Simulation summary

SOGGA gives tetragonal Ba<sub>2</sub>ScTaO<sub>6</sub> [P4/mmm] a static dielectric constant of 62.3.

r²SCAN+D4 predicts that Al4CN2O [I-42m] has a static dielectric constant of 9.1.

PBEsol gives chalcopyrite CuBSe<sub>2</sub> (uniaxially strained by +3% along [110]) (remark: doubtful) a static dielectric constant of 10.9.

PBEsol predicts that rhombohedral AgSbF<sub>6</sub> [R-3] (P = 6 GPa) has a static dielectric constant of 5.7.